Simulation summary

At the MACE-MPA-0 (machine-learned potential) level, SnTiBa2O6 in Pmm2, #25 (-1.2% biaxial strain in the (100) plane) shows a total energy per atom referenced to zero strain of 3.129 meV/atom and a ⟨σ∥⟩ (tension positive) of -3.083 GPa. At the GFN1-xTB (tight binding) level, ordered Si0.5Ge0.5 in Cm, #8 (-1.6% biaxial strain in the (010) plane) shows a total energy per atom referenced to zero strain of 5.676 meV/atom and a ⟨σ∥⟩ (tension positive) of -2.484 GPa. According to DFT (PBEsol), beta-Ge3N4 in P63/m (+1% biaxial strain in the (0001) plane) has a total energy per atom referenced to zero strain of 3.129 meV/atom and a ⟨σ∥⟩ (tension positive) of 3.993 GPa. At the MACE-MPA-0 (machine-learned potential) level, Al2Ti5C3 in R-3m, #166 (+3% biaxial strain in the (0001) plane, other dimensions held) shows a total energy per atom referenced to zero strain of 27.61 meV/atom and a ⟨σ∥⟩ (tension positive) of 10.44 GPa. At the rigid-ion Morse (force field) level, AlZnScO4 in R3m, #160 (-1% biaxial strain in the (0001) plane) shows a total energy per atom referenced to zero strain of 2.039 meV/atom and a ⟨σ∥⟩ (tension positive) of -3.144 GPa. According to DFT (r2SCAN), Zr3Ge3N8 in R3, #146 (+2% biaxial strain in the (0001) plane) has a total energy per atom referenced to zero strain of 4.563 meV/atom and a ⟨σ∥⟩ (tension positive) of 2.798 GPa. At the r²SCAN+SOC level, ordered Ba0.5Ca0.5TiO3 in P4/mmm, #123 (-2% uniaxial strain along [001]) shows a total energy per atom referenced to zero strain of 4.632 meV/atom and a uniaxial stress (tension positive) of -6.306 GPa. At the GFN1-xTB (tight binding) level, an ultrathin sheet of TiSSe (-1.2% uniaxial strain in its plane, at right angles to a shortest lattice vector) shows a total energy per atom referenced to zero strain of 0.782 meV/atom and an in-plane uniaxial stress (+ tensile, − compressive) of -0.476 N/m.